Calculated properties

[GGA-PBE] LiCaMg2 in P4/mmm, +3.6% biaxial strain in the (001) plane: lattice parameter a = 3.745 Å, unit-cell parameter c = 7.685 Å, density = 1.473 g/cm3, mean nearest-neighbour (NN) spacing = 3.187 Å, shortest center-to-vertex distance in the Ca coordination polyhedron = 3.474 Å, maximum distance from Ca to its first-shell neighbors = 3.843 Å
[GGA-PBEsol] Pd2Ni2SiGe3 in Pm: lattice parameter a = 5.484 Å, lattice parameter b = 3.485 Å, unit-cell parameter c = 5.954 Å, density = 8.408 g/cm3, mean nearest-neighbour (NN) spacing = 2.383 Å, ∠(a, c) of the conventional cell = 90.22 deg
[PBE+D3(BJ)] trigonal Sn2ZrSSe5 in P3m1, no. 156: lattice parameter a = 3.779 Å, unit-cell parameter c = 17.97 Å, density = 5.645 g/cm3, mean nearest-neighbour (NN) spacing = 2.679 Å
[GGA-PBE] L11 PtCo in R-3m, no. 166, at 12 GPa: lattice parameter a = 2.663 Å, unit-cell parameter c = 12.68 Å, density = 16.25 g/cm3, mean nearest-neighbour (NN) spacing = 2.613 Å, avg. NN distance at the Pt site (12 neighbors) = 2.638 Å [experiment: PtCo (phase not stated) at ambient pressure: density 15.74 g/cm³ (annealed, partially ordered)]
[GGA-PBEsol] tetragonal SnHfPb2O6 in P4mm, no. 99: lattice parameter a = 4.105 Å, unit-cell parameter c = 8.237 Å, density = 9.663 g/cm3, mean nearest-neighbour (NN) spacing = 2.138 Å
[GGA-PBE] half-Heusler NiHfSi, at 4 GPa: lattice parameter a = 5.736 Å, density = 9.336 g/cm3, mean nearest-neighbour (NN) spacing = 2.484 Å, shortest center-to-vertex distance in the Ni coordination polyhedron = 2.484 Å, maximum distance from Ni to its first-shell neighbors = 2.484 Å, volumetric strain = -2.426 %
[GGA-PBEsol] orthorhombic CoKO2 in Cmme, no. 67: lattice parameter a = 5.304 Å, lattice parameter b = 5.306 Å, unit-cell parameter c = 7.888 Å, density = 3.891 g/cm3, mean nearest-neighbour (NN) spacing = 2.036 Å, shortest center-to-vertex distance in the Co coordination polyhedron = 1.738 Å [experiment: CoKO2 (tetragonal, P4/nmm): density 3.65 g/cm³ (powder, directly measured, not X-ray density)]
[r²SCAN] monoclinic Au4N3Br2Cl in C2, no. 5: lattice parameter a = 11.46 Å, lattice parameter b = 5.229 Å, unit-cell parameter c = 8.206 Å, density = 8.580 g/cm3, ∠(a, c) of the conventional cell = 126.2 deg, maximum distance from N to its first-shell neighbors = 2.078 Å
[GGA-PBEsol] orthorhombic Zr3HfSe8 in Cmmm, no. 65: lattice parameter a = 8.294 Å, lattice parameter b = 13.23 Å, unit-cell parameter c = 4.929 Å, density = 6.655 g/cm3, mean nearest-neighbour (NN) spacing = 2.744 Å
[r²SCAN] PtCu in P3m1: lattice parameter a = 2.706 Å, unit-cell parameter c = 12.92 Å, density = 15.72 g/cm3, mean nearest-neighbour (NN) spacing = 2.589 Å, shortest interatomic distance involving Pt = 2.629 Å [experiment: PtCu (hongshiite, R-3m): density 15.75 g/cm³]
[GGA-PBEsol] trigonal ZnCdSe2 in P3m1, no. 156, +0.5% uniaxial strain along [0001]: lattice parameter a = 4.119 Å, unit-cell parameter c = 6.872 Å, density = 5.521 g/cm3, mean nearest-neighbour (NN) spacing = 2.495 Å, shortest center-to-vertex distance in the Se coordination polyhedron = 2.443 Å, maximum distance from Se to its first-shell neighbors = 2.629 Å
[GGA-PBE] rhombohedral Al2Ga3As2Sb3 in R3m, no. 160: lattice parameter a = 4.260 Å, unit-cell parameter c = 52.18 Å, density = 4.727 g/cm3, mean nearest-neighbour (NN) spacing = 2.575 Å
[PBE+U] orthorhombic AlFeBa2O5 in Imma, no. 74: lattice parameter a = 5.764 Å, lattice parameter b = 15.33 Å, unit-cell parameter c = 5.949 Å
[GGA-PBEsol] monoclinic BiSn2Ni3Cu in Cm, no. 8, -2% uniaxial strain along [001]: lattice parameter a = 12.02 Å, lattice parameter b = 4.016 Å, unit-cell parameter c = 5.120 Å, density = 9.717 g/cm3, mean nearest-neighbour (NN) spacing = 2.506 Å, shortest center-to-vertex distance in the Bi coordination polyhedron = 2.508 Å
[GGA-PBEsol] 4H-silicon carbide, +0.5% biaxial strain in the (0001) plane: lattice parameter a = 3.095 Å, unit-cell parameter c = 10.07 Å, density = 3.188 g/cm3, mean nearest-neighbour (NN) spacing = 1.892 Å, shortest center-to-vertex distance in the Si coordination polyhedron = 1.891 Å, maximum distance from Si to its first-shell neighbors = 1.897 Å [experiment: unstrained SiC (4H, P63mc): a = 3.079, c = 10.073 Å, density 3.22 g/cm³ (298 K, from lattice parameters)]
[GGA-PBEsol] NaHZnSiO4 in P212121: lattice parameter a = 5.165 Å, lattice parameter b = 7.659 Å, unit-cell parameter c = 9.335 Å, density = 3.264 g/cm3, mean nearest-neighbour (NN) spacing = 1.603 Å, shortest center-to-vertex distance in the Na coordination polyhedron = 2.435 Å
[GGA-PBEsol] orthorhombic Nb8C3N5 in Amm2, no. 38, +0.75% uniaxial strain along [010]: lattice parameter a = 2.967 Å, lattice parameter b = 11.47 Å, unit-cell parameter c = 10.26 Å, density = 8.081 g/cm3, mean nearest-neighbour (NN) spacing = 2.224 Å, shortest center-to-vertex distance in the Nb coordination polyhedron = 2.219 Å
[PBE+D3(BJ)] monoclinic HfSSe in P2/m, no. 10: lattice parameter a = 5.942 Å, lattice parameter b = 3.662 Å, unit-cell parameter c = 6.327 Å, density = 6.986 g/cm3, mean nearest-neighbour (NN) spacing = 2.585 Å, ∠(a, c) of the conventional cell = 91.16 deg
[GGA-PBEsol] C15 Cu2Mg: lattice parameter a = 6.942 Å, density = 6.013 g/cm3, mean nearest-neighbour (NN) spacing = 2.595 Å [experiment: a = 7.027 Å (C15 Cu2Mg type), density 5.76 g/cm³ (single crystal, 298 K)]
[GGA-PBEsol] cubic barium selenate in F-43m, no. 216, at 10 GPa: lattice parameter a = 7.221 Å, density = 4.944 g/cm3, mean nearest-neighbour (NN) spacing = 1.864 Å, shortest center-to-vertex distance in the Ba coordination polyhedron = 2.981 Å, maximum distance from Ba to its first-shell neighbors = 2.981 Å, volumetric strain = -13.59 %
[PBE+U] GdAuGe3 in Cmmm: lattice parameter a = 4.560 Å, lattice parameter b = 22.47 Å, unit-cell parameter c = 4.237 Å
[GGA-PBE] Zr5CrSb9 in P4/n: lattice parameter a = 9.064 Å, unit-cell parameter c = 8.696 Å
[PBE+U] LuEuWC2 in Pnma: lattice parameter a = 6.661 Å, lattice parameter b = 5.260 Å, unit-cell parameter c = 10.15 Å
[GGA-PBE] polar orthorhombic hafnium oxide in Pca21, no. 29, -1.2% biaxial strain in the (001) plane: lattice parameter a = 5.224 Å, lattice parameter b = 5.009 Å, unit-cell parameter c = 5.136 Å, density = 10.40 g/cm3, mean nearest-neighbour (NN) spacing = 2.067 Å, shortest center-to-vertex distance in the Hf coordination polyhedron = 2.037 Å [experiment: unstrained HfO2 (phase not stated): density 10.2 g/cm³]
[GGA-PBE] orthorhombic TiZrHf2O8 in Pmm2, no. 25, at 5 GPa: lattice parameter a = 3.531 Å, lattice parameter b = 3.533 Å, unit-cell parameter c = 10.32 Å, density = 8.045 g/cm3, mean nearest-neighbour (NN) spacing = 2.025 Å, shortest center-to-vertex distance in the Ti coordination polyhedron = 1.986 Å
[GGA-PBE] cubic AlRuNbTi in F-43m, no. 216, at 10 GPa: lattice parameter a = 6.223 Å, density = 7.408 g/cm3, mean nearest-neighbour (NN) spacing = 2.695 Å, shortest center-to-vertex distance in the Ti coordination polyhedron = 2.695 Å, maximum distance from Ti to its first-shell neighbors = 2.695 Å, volumetric strain = -5.194 %
[GGA-PBEsol] Gd2SeP in R-3m: lattice parameter a = 4.018 Å, unit-cell parameter c = 19.96 Å, density = 7.577 g/cm3, mean nearest-neighbour (NN) spacing = 2.824 Å, shortest center-to-vertex distance in the Se coordination polyhedron = 2.920 Å, maximum distance from Se to its first-shell neighbors = 2.920 Å
[GGA-PBE] tungsten ditelluride, 2D sheet: lattice parameter a = 3.507 Å, lattice parameter b = 6.319 Å, mean nearest-neighbour (NN) spacing = 2.769 Å, separation of the outermost nuclei along the surface normal = 4.217 Å
[GGA-PBEsol] L10 FeNi in P4/mmm, no. 123, -1% biaxial strain in the (001) plane: lattice parameter a = 2.448 Å, unit-cell parameter c = 3.560 Å, density = 8.914 g/cm3, mean nearest-neighbour (NN) spacing = 2.448 Å, shortest center-to-vertex distance in the Fe coordination polyhedron = 2.448 Å, maximum distance from Fe to its first-shell neighbors = 2.483 Å [experiment: unstrained FeNi (tetrataenite, P4/mmm): a = 2.533, c = 3.582 Å (X-ray diffraction), density 8.275 g/cm³ (calculated from cell)]
[GGA-PBE] tetragonal NiPtCo6Fe6 in P4mm, no. 99: lattice parameter a = 2.853 Å, unit-cell parameter c = 20.29 Å, density = 9.477 g/cm3, mean nearest-neighbour (NN) spacing = 2.455 Å, shortest center-to-vertex distance in the Ni coordination polyhedron = 2.467 Å, maximum distance from Ni to its first-shell neighbors = 2.475 Å
[r²SCAN] Sn2ZrTiO6 in Pmm2, -1.5% uniaxial strain along [010]: lattice parameter a = 3.958 Å, lattice parameter b = 7.729 Å, unit-cell parameter c = 4.507 Å, density = 5.691 g/cm3, mean nearest-neighbour (NN) spacing = 1.993 Å, shortest center-to-vertex distance in the O coordination polyhedron = 1.723 Å
[GGA-PBE] monoclinic Al3InN4 in Cm, no. 8: lattice parameter a = 11.87 Å, lattice parameter b = 3.227 Å, unit-cell parameter c = 5.615 Å, density = 4.396 g/cm3, mean nearest-neighbour (NN) spacing = 1.932 Å, ∠(a, c) of the conventional cell = 117.8 deg